First-principles data

Compound	Space group	System	Functional	Result
ZrSi3C2Ge2	P3m1, #156	-	DFT-PBEsol	mean atomic volume 14.7 Å^3/atom
indium(II) sulfide	-	two-dimensional (2D) nanosheet, -1.5% uniaxial strain in its plane, at right angles to a shortest lattice vector	DFT-PBE	VBM depth below vacuum 6.37 eV